Simulation summary

* gas-phase ion-pair formation e⁻ + WCl5(OMe2) → WCl5⁻ + Me2O⁺ + e⁻: ωB97M-V//ωB97X-D3(BJ) (remark: not checked against measurements) thermochemical threshold energy at 0 K 7.00 eV
* reaction MoCl3Br2(g) + e⁻ → MoCl3Br⁺(g) + Br⁻(g) + e⁻: ωB97M-V//ωB97X-D3(BJ) (remark: not checked against measurements) thermochemical threshold energy at 0 K 6.63 eV
* H⁻ formation from gaseous MoH3 by electron-induced ion-pair dissociation, leaving a rearranged MoH2⁺ fragment: PBE0-D3(BJ)//ωB97X-D3(BJ) (remark: not checked against measurements) thermochemical threshold energy at 0 K 8.86 eV
* the gas-phase dissociative ionization e⁻ + GeH3(OSiMe3) → GeH2(OSiMe3) + H⁺ + 2 e⁻: B2GP-PLYP-D3(BJ)//ωB97X-D3(BJ) (remark: not checked against measurements) thermochemical threshold energy at 0 K 17.04 eV
* gas-phase electron-impact dissociative ionization e + OsBr2 → OsBr⁺ + Br + 2e: B2GP-PLYP-D3(BJ)//ωB97X-D3(BJ) (remark: not checked against measurements; includes a large, rough spin-orbit shift) thermochemical threshold energy at 0 K 11.98 eV
* gas-phase dissociative electron attachment e⁻ + InMe(Me-amd) → InMe⁻ + Me-amd, Me-amd: N,N'-dimethylacetamidinato: B2GP-PLYP-D3(BJ)//ωB97X-D3(BJ) (remark: not checked against measurements) thermochemical threshold energy at 0 K 1.94 eV
* gas-phase dissociative electron attachment e⁻ + SiMe3(NCO) → SiMe2(NCO)⁻ + CH3: ωB97M-V//ωB97X-D3(BJ) (remark: not checked against measurements) thermochemical threshold energy at 0 K 2.46 eV
* gas-phase dissociative electron attachment e⁻ + BMe2I → BMe2⁻ + I: ωB97M-V//ωB97X-D3(BJ) (remark: not checked against measurements) thermochemical threshold energy at 0 K 3.63 eV
* gas-phase dissociative ionization e⁻ + c-C5H10 → C5H9 (SMILES [CH]1CCCC1) + H⁺ + 2 e⁻, parent molecule: cyclopentane: B2GP-PLYP-D3(BJ)//ωB97X-D3(BJ) (remark: this method's mean absolute error is over its lab check's limit) thermochemical threshold energy at 0 K 17.56 eV
* gas-phase ion-pair formation e⁻ + GeMeBr3 → GeBr3⁻ + CH3⁺ + e⁻: ωB97M-V//ωB97X-D3(BJ) (remark: not checked against measurements) thermochemical threshold energy at 0 K 9.04 eV
* the gas-phase dissociative electron attachment e⁻ + PF2Br → PFBr⁻ + F: ωB97M-V//ωB97X-D3(BJ) (remark: not checked against measurements) thermochemical threshold energy at 0 K 3.94 eV
* gas-phase dissociative ionization e⁻ + AlCl(NHMe) → AlCl + NHMe⁺ (rearranged) + 2 e⁻: PBE0-D3(BJ)//ωB97X-D3(BJ) (remark: not checked against measurements) thermochemical threshold energy at 0 K 8.29 eV
* OH⁻ + HCO fragmentation channel in DEA to gaseous HCOOH, parent molecule: formic acid: ωB97M-V//ωB97X-D3(BJ) (remark: not checked against measurements) thermochemical threshold energy at 0 K 2.94 eV
* gas-phase electron-impact ion-pair formation e⁻ + (AlF3)2 → AlF3⁺ + AlF3⁻ + e⁻: B2GP-PLYP-D3(BJ)//ωB97X-D3(BJ) (remark: not checked against measurements) thermochemical threshold energy at 0 K 15.58 eV
* gas-phase electron-impact dissociative ionization e + InHF2 → InF2⁺ + H + 2e: B2GP-PLYP-D3(BJ)//ωB97X-D3(BJ) (remark: not checked against measurements) thermochemical threshold energy at 0 K 11.87 eV
* gas-phase dissociative electron attachment e⁻ + Fe(dmbd) → Fe⁻ + dmbd, dmbd: 2,3-dimethylbutadiene: r²SCAN-D4//ωB97X-D3(BJ) (remark: not checked against measurements) thermochemical threshold energy at 0 K 1.08 eV
* gas-phase ion-pair formation e⁻ + GeMe3(SiMe3) → GeMe2(SiMe3)⁺ + CH3⁻ + e⁻: B2GP-PLYP-D3(BJ)//ωB97X-D3(BJ) (remark: not checked against measurements) thermochemical threshold energy at 0 K 9.29 eV
* the gas-phase dissociative electron attachment e⁻ + Mo(PF3)5 → Mo(PF3)4 + PF3⁻: ωB97M-V//ωB97X-D3(BJ) (remark: not checked against measurements) thermochemical threshold energy at 0 K 1.99 eV
* dissociative (e,2e) reaction of gas-phase SbOCl2 leading to neutral SbOCl and the Cl⁺ ion: ωB97M-V//ωB97X-D3(BJ) (remark: not checked against measurements; unsure, as CCSD(T) disagrees) thermochemical threshold energy at 0 K 14.81 eV
* gas-phase dissociative electron attachment e⁻ + HfCl3(OSiMe3) → HfCl2(OSiMe3) + Cl⁻: r²SCAN-D4//ωB97X-D3(BJ) (remark: not checked against measurements) thermochemical threshold energy at 0 K 1.74 eV
* electron-impact polar dissociation of MoCl gas to Cl⁻ + Mo⁺: B2GP-PLYP-D3(BJ)//ωB97X-D3(BJ) (remark: not checked against measurements) thermochemical threshold energy at 0 K 7.30 eV
* gas-phase electron-impact dissociative ionization e + InClBr → InBr⁺ + Cl + 2e: PBE0-D3(BJ)//ωB97X-D3(BJ) (remark: not checked against measurements) thermochemical threshold energy at 0 K 11.13 eV
* gas-phase ion-pair formation e⁻ + CuCp(PH3) → Cu(PH3)⁺ + Cp⁻ + e⁻: r²SCAN-D4//ωB97X-D3(BJ) (remark: not checked against measurements) thermochemical threshold energy at 0 K 8.05 eV
* the gas-phase dissociative ionization e⁻ + PH2(SiMe3) → PH2⁺ + SiMe3 + 2 e⁻: CCSD(T)//ωB97X-D3(BJ) (remark: not checked against measurements) thermochemical threshold energy at 0 K 13.00 eV
* gas-phase electron-impact dissociative ionization e + AsClBr → AsCl⁺ + Br + 2e: CCSD(T)//ωB97X-D3(BJ) (remark: not checked against measurements) thermochemical threshold energy at 0 K 11.46 eV
* the gas-phase ion-pair formation e⁻ + BBr3(py) → BBr3⁻ + pyridine⁺ + e⁻, py: pyridine: ωB97M-V//ωB97X-D3(BJ) (remark: not checked against measurements) thermochemical threshold energy at 0 K 9.58 eV
* gas-phase dissociative electron attachment e⁻ + InEtCl2 → InEtCl + Cl⁻: r²SCAN-D4//ωB97X-D3(BJ) (remark: not checked against measurements) thermochemical threshold energy at 0 K 0.25 eV
* the gas-phase dissociative ionization e⁻ + ZnEtI → ZnI + C2H5⁺ + 2 e⁻: r²SCAN-D4//ωB97X-D3(BJ) (remark: not checked against measurements) thermochemical threshold energy at 0 K 10.88 eV
* the gas-phase dissociative ionization e⁻ + SF2 → SF + F⁺ + 2 e⁻: ωB97M-V//ωB97X-D3(BJ) (remark: not checked against measurements) thermochemical threshold energy at 0 K 21.32 eV
* dissociative electron capture by gaseous LuOCl to give LuO⁻ and atomic chlorine: r²SCAN-D4//ωB97X-D3(BJ) (remark: not checked against measurements) thermochemical threshold energy at 0 K 3.12 eV
* gas-phase dissociative electron attachment e⁻ + WOCl4(OMe2) → WCl4(OMe2)⁻ + O: ωB97M-V//ωB97X-D3(BJ) (remark: not checked against measurements) thermochemical threshold energy at 0 K 3.64 eV
* electron-impact dissociative attachment of WHCl gas forming WH and Cl⁻: CCSD(T)//ωB97X-D3(BJ) (remark: not checked against measurements) thermochemical threshold energy at 0 K 0.78 eV